Simulation summary

| Crystal | Space group | Case | Theory | Lowest ω<sub>opt</sub>(Γ) (< 0 if imaginary) [cm-1] |
|---|---|---|---|---|
| Ba<sub>2</sub>TaO<sub>4</sub> | I4/mmm, No. 139 | at 6 GPa | HSE06 hybrid DFT | 95.33 |
| WAl<sub>2</sub> | Cmcm, No. 63 | at 6 GPa | DFT (PBEsol) | 129.8 |